First-principles data

Task: estimate the DFT-PBEsol result for randomly distributed Ru_Al substitutional defects in Ru2Al3 in No. 139 (3.0 per 100 lattice sites, i.e. 5% of the Al sublattice, ferromagnetic initialization) (remark: relaxed without spin).
Answer: typical Ru–Ru nearest-neighbor distance 2.99 Å, typical shortest Ru–Al distance for each Ru atom 2.51 Å and typical Al–Al nearest-neighbor distance 2.70 Å

Q: What does DFT-PBEsol give for randomly distributed Ru_Zr substitutional defects in zirconium nitride (ZrN) in No. 225 (6% of Zr sites, equivalent to 2.9 per 100 total lattice sites)?
A: The typical Ru–Ru nearest-neighbor distance is 4.91 Å, the typical shortest Ru–Zr distance for each Ru atom is 3.08 Å, the typical shortest Ru–N distance for each Ru atom is 2.20 Å, the typical Zr–Zr nearest-neighbor distance is 3.17 Å, the typical shortest Zr–N distance for each Zr atom is 2.25 Å and the typical N–N nearest-neighbor distance is 3.17 Å.